First-principles data

Compound, Symmetry, Case, Functional, Result
Rh4VTi3, #139, -, PBEsol+DMFT, largest lasting magnetic moment of any d shell in the paramagnetic regime 1.274 Bohr magnetons; largest instantaneous d-electron local moment 2.212 Bohr magnetons; quasiparticle mass enhancement 1.606
CrV2ZrC4, #160, same cell size and shape as ZrNb2CrC4, PBEsol+DMFT, largest lasting magnetic moment of any d shell in the paramagnetic regime 1.730 Bohr magnetons; largest instantaneous d-electron local moment 2.481 Bohr magnetons